Calculated properties

When the PtRu3 (100) surface (space group Imm2) (8.1 Å thick layer) is calculated with DFT-r2SCAN, the mean nearest-neighbour distance is 2.576 Å, the extent of the slab's atomic coordinates along the surface normal is 6.891 Å and the smallest interatomic separation is 2.536 Å.
When a two-dimensional crystal of SnGeS2Se2 (space group Pm) (1-layer) is calculated with PBE+D3(BJ), the mean nearest-neighbour distance is 2.522 Å, the thickness d from the bottommost to the topmost atom is 3.032 Å, the a-axis length is 3.630 Å and the b is 6.292 Å.
We ran DFT-PBE on the (101) surface of CuAl2-type CrSb2 (space group I4/mcm) (4.3 Å film) and found that its mean nearest-neighbour distance is 2.919 Å, its extent of the slab's atomic coordinates along the surface normal is 2.846 Å and its smallest interatomic separation is 2.846 Å.
We ran DFT-PBE on the MgBaC2O6 (11-20) surface (space group R-3m) (7.6 Å thick layer) and found that its mean nearest-neighbour distance is 1.506 Å, its extent of the slab's atomic coordinates along the surface normal is 6.990 Å and its smallest interatomic separation is 1.269 Å.
We ran DFT-PBEsol on the (11-20) surface of BeSiP2 (space group R3m) (9.0 Å film) and found that its mean nearest-neighbour distance is 2.144 Å, its extent of the slab's atomic coordinates along the surface normal is 7.759 Å and its smallest interatomic separation is 2.061 Å.
When the Cu5Au2 (100) surface (space group C2/m) (13.1 Å thick layer) is calculated with DFT-PBEsol, the mean nearest-neighbour distance is 2.537 Å, the extent of the slab's atomic coordinates along the surface normal is 12.20 Å and the smallest interatomic separation is 2.486 Å.
We ran DFT-PBEsol on the Sn4CuAu3 (100) surface (space group C2/m) (5.4 Å thick layer) and found that its mean nearest-neighbour distance is 2.654 Å, its extent of the slab's atomic coordinates along the surface normal is 5.074 Å and its smallest interatomic separation is 2.538 Å.
When the RbCs2I3 (110) surface (space group I4/mmm) (11.3 Å thick layer) is calculated with DFT-PBEsol, the mean nearest-neighbour distance is 3.690 Å, the extent of the slab's atomic coordinates along the surface normal is 7.629 Å and the smallest interatomic separation is 3.593 Å.
We ran DFT-PBEsol on the Al2Ti (100) surface (space group Cmmm) (5.9 Å thick layer) and found that its mean nearest-neighbour distance is 2.738 Å, its extent of the slab's atomic coordinates along the surface normal is 4.074 Å and its smallest interatomic separation is 2.712 Å.
We ran rev-vdW-DF2 on a two-dimensional crystal of HfSnO3 (space group R-3) (2L) and found that its mean nearest-neighbour distance is 2.102 Å, its thickness d from the bottommost to the topmost atom is 11.31 Å and its average spacing between neighboring layers is 6.887 Å.
We ran DFT-PBEsol on the (110) surface of TiFe (space group Pm-3m) (8.2 Å film) (remark: doubtful) and found that its mean nearest-neighbour distance is 2.454 Å, its extent of the slab's atomic coordinates along the surface normal is 6.208 Å and its smallest interatomic separation is 2.383 Å.
When the SnPd2Ge (100) surface (space group Pmn2_1) (3.6 Å thick layer) is calculated with DFT (LDA), the mean nearest-neighbour distance is 2.471 Å, the extent of the slab's atomic coordinates along the surface normal is 3.007 Å and the smallest interatomic separation is 2.414 Å.
When the (001) surface of rock-salt AlAs (space group Fm-3m) (7.9 Å film) is calculated with DFT-PBEsol, the mean nearest-neighbour distance is 2.577 Å, the extent of the slab's atomic coordinates along the surface normal is 5.446 Å and the smallest interatomic separation is 2.521 Å.
We ran DFT-PBE on the (110) surface of Na2BrF (space group P4/mmm) (14.0 Å film) and found that its mean nearest-neighbour distance is 2.564 Å, its extent of the slab's atomic coordinates along the surface normal is 11.73 Å and its smallest interatomic separation is 2.254 Å.
We ran DFT-PBEsol on the hcp Cd (0001) surface (22.6 Å thick layer) and found that its mean nearest-neighbour distance is 2.939 Å, its extent of the slab's atomic coordinates along the surface normal is 19.68 Å and its smallest interatomic separation is 2.939 Å.
We ran DFT-PBEsol on the 2H-Au (0001) surface (17.0 Å thick layer) and found that its mean nearest-neighbour distance is 2.877 Å, its extent of the slab's atomic coordinates along the surface normal is 14.45 Å and its smallest interatomic separation is 2.877 Å.